DFT results

| Compound | Space group | Case | Functional | Formation energy [eV per atom] |
|---|---|---|---|---|
| cubic perovskite CsCaBr3 | Pm-3m | - | r²SCAN | -2.3 |
| LiBaAsP6 | P-1 | - | r²SCAN | -0.5 |
| Tl3Cu3Nb2S8 | C2 | - | r2SCAN+rVV10 | -0.7 |
| Y(OH)Se | P63mc | - | r2SCAN+D4 | -2.2 |
| VCrFeSb3 | R3c | - | r²SCAN | -0.1 |
| TmTiSbO6 | P312 | - | r²SCAN | -2.9 |
| BaBe2Ge2O7 | Pmn21 | - | r²SCAN | -2.5 |
| Cr2F5 | C2/c | - | r²SCAN | -2.9 |
| K5AgBi2 | P63/mmc | - | r²SCAN | -0.5 |
| Ag2SrSiS4 | I222 | - | r2SCAN+rVV10 | -1.0 |
| Nb2Mo | I4/mmm | NSP calculation | r²SCAN | -0.1 |
| CrVMoO7 | P-1 | - | r²SCAN | -2.3 |